Calculated properties

YNi4In (Cmmm)
functional: r²SCAN
Drude plasma frequency: 3.99 eV
r.m.s. Fermi speed: 3.81 ×10⁵ m/s
ρ0λ product: 12.6 ×10⁻¹⁶ Ω m²
min. plasma freq.: 3.96 eV
maximum plasma frequency: 4.03 eV
resistivity scaling figure of merit ρλ for the best axis: 11.9 ×10⁻¹⁶ Ω m²

MgZn4S5 (P3m1)
functional: r²SCAN
mean Bader charge on magnesium atoms: 1.67 e
mean Bader charge on zinc atoms: 0.97 e
mean Bader charge on sulfur atoms: -1.11 e

monoclinic Na2CdUCl8 (sodium cadmium uranium chloride) (P2/m, No. 10)
functional: r²SCAN+U
effective density of states in the valence band at 300 K: 9.8e+20 cm^-3
separation of the two highest valence bands in the VBM spin channel: 0.00 eV
splitting between the highest spin-up and highest spin-down valence states: 0.87 eV

NiAu2Zn2 (C2/m)
functional: r²SCAN
elastic stiffness C11: 159 GPa
elastic stiffness C12: 128 GPa
elastic stiffness C13: 133 GPa
elastic stiffness C22: 174 GPa
elastic stiffness C23: 154 GPa
elastic stiffness C33: 169 GPa

FrAuI2Cl (I4/mmm)
functional: r²SCAN+rVV10
mean Fr Bader volume: 44.6 Å^3
mean Au Bader volume: 22.7 Å^3
mean I Bader volume: 43.7 Å^3
mean Cl Bader volume: 33.1 Å^3

monoclinic LiTlMg2Cl6 (lithium thallium magnesium chloride) (C2/c, No. 15)
functional: r²SCAN+rVV10
Vzz at the Li nucleus: -0.054 ×10²¹ V/m²
asymmetry parameter of the electric field gradient at Li: 0.63
Li quadrupolar coupling constant CQ (absolute value): 0.052 MHz
maximum lithium nuclear quadrupole resonance (NQR) frequency: 0.028 MHz
Vzz at the Tl nucleus: -8.57 ×10²¹ V/m²
asymmetry parameter of the electric field gradient at Tl: 0.64

tetragonal intermetallic CrNiPt2 (P4/mmm, No. 123)
functional: r²SCAN
Ni quadrupolar coupling constant CQ (absolute value): 10.4 MHz
maximum nickel nuclear quadrupole resonance (NQR) frequency: 5.18 MHz

cubic Li2AgSb (lithium silver antimonide) (F-43m, No. 216)
functional: r²SCAN
compression modulus: 50 GPa

monoclinic europium molybdate
functional: r²SCAN
electron band mass: 38.00 m_0

hexagonal Ba3Fe2TeO9 (P63mc, No. 186)
functional: r²SCAN+U shifted to the HSE06 gap
lowest photon energy with direct absorption coefficient α_dir ≥ 1 μm⁻¹: 3.87 eV
theoretical absorption onset energy minus bandgap: 0.02 eV
lowest photon energy with direct absorption coefficient α_dir ≥ 10 μm⁻¹: 4.38 eV
absorption coefficient at 589 nm from direct transitions: 0.00 per μm
photovoltaic efficiency limit of a 0.5 μm film from direct optical transitions: 0.1 %

tetragonal intermetallic Mg3Pd4Ga (I4/mmm, No. 139)
functional: r²SCAN
Vzz at the Pd nucleus: 2.00 ×10²¹ V/m²
asymmetry parameter of the electric field gradient at Pd: 0.61
Pd quadrupolar coupling constant CQ (absolute value): 32.0 MHz
maximum palladium nuclear quadrupole resonance (NQR) frequency: 9.01 MHz
Vzz at the Ga nucleus: -0.28 ×10²¹ V/m²
asymmetry parameter of the electric field gradient at Ga: 0.00

TaFe2Pd (P4/mmm)
functional: r²SCAN
N(EF) with SOC: 0.47 per eV per atom

orthorhombic SrCa2Ge (strontium calcium germanide) (Cmcm, No. 63)
functional: r²SCAN
atomic volume: 34.9 Å³ per atom

tetragonal Tl2CdI2Cl2 (I4/mmm, No. 139)
functional: r²SCAN+rVV10 shifted to the HSE06 gap
refractive index in the long-wavelength limit: 2.19
high-frequency dielectric constant: 4.79
optical constant n at 589 nm: 2.29
long-wavelength birefringence: 0.065
double refraction for 589 nm light: 0.083
reciprocal dispersive power: 15

triclinic C15H14N2O (P-1, No. 2)
functional: r²SCAN+rVV10
mean Bader charge on carbon atoms: 0.15 e
mean Bader charge on hydrogen atoms: 0.11 e
mean Bader charge on oxygen atoms: -1.28 e
mean Bader charge on nitrogen atoms: -1.26 e

tetragonal CaMnAgP (calcium manganese silver phosphide) (P4/nmm, No. 129)
functional: r²SCAN
g(EF): 0.57 per eV per atom

Li5Cr2N5 (P-1)
functional: r²SCAN
saturation magnetization: 0.20 T
spin polarization at EF: 100 %

monoclinic YZrF7 (yttrium zirconium fluoride) (P21, No. 4)
functional: r²SCAN
mean Y Bader volume: 11.8 Å^3
mean Zr Bader volume: 9.9 Å^3
mean F Bader volume: 15.8 Å^3

C15H13FN2O3 (P-1)
functional: r²SCAN+rVV10 shifted to the HSE06 gap
refractive index in the long-wavelength limit: 1.83
high-frequency dielectric constant: 3.34
optical constant n at 589 nm: 1.89
long-wavelength birefringence: 0.525
double refraction for 589 nm light: 0.619
reciprocal dispersive power: 16

hexagonal EuCoOS (P63mc, No. 186)
functional: r²SCAN
ρλ product along the least favorable axis: 162 ×10⁻¹⁶ Ω m²
spin polarisation of the current: 100 %

orthorhombic pentamagnesium digallide (Ibam, No. 72)
functional: r²SCAN
optical absorption per unit volume of a small spherical particle in water between 400 and 700 nm: 7.3 μm²/μm³
optical absorption per unit volume of a small spherical particle in water between 700 and 1350 nm: 2.5 μm²/μm³

monoclinic MnPtTe4 (manganese platinum telluride) (C2/m, No. 12)
functional: r²SCAN+rVV10
shear elastic modulus: 24.5 GPa
Young's modulus (Y): 62.6 GPa
Poisson's coefficient ν: 0.28
density: 8.18 g cm⁻³
bulk modulus: 41.7 GPa
universal anisotropy factor AU: 2.1

tetragonal YbRu2P2 (ytterbium ruthenium phosphide) (I4/mmm, No. 139)
functional: r²SCAN
ε2^inter(0.5 eV): 39
ε2^inter(0.75 eV): 46
ε2^inter(1 eV): 23
ε2^inter(1.25 eV): 20
ε2^inter(1.5 eV): 16
ε2^inter(2 eV): 16

orthorhombic Ba4LuSbO8 (Cmmm, No. 65)
functional: r²SCAN shifted to the HSE06 gap
refractive index in the long-wavelength limit: 1.92
high-frequency dielectric constant: 3.68
optical constant n at 589 nm: 1.95
long-wavelength birefringence: 0.028
double refraction for 589 nm light: 0.029
reciprocal dispersive power: 42